{"formula": "RbLaIn₂Br₆", "sg": "R3, #146", "xc": "r²SCAN+rVV10", "nearest neighbours (La–Br) [Å]": 2.93, "nearest neighbours (In–Br) [Å]": 3.14, "nearest neighbours (Rb–Br) [Å]": 3.30}
{"formula": "RbLiNpBr₅", "sg": "C2/c, #15", "xc": "r²SCAN+U", "band centre from the valence band top (filled shells, Br 4p) [eV]": -2.31}